r²SCAN gives Al$_7$ScMg$_5$Si$_5$N$_{18}$ [P1, #1] a max. clamped-film piezoelectric constant e31,f of 1.49 C m⁻² and a (e$_{31}$,f²/ε)_max of 20.0 GPa.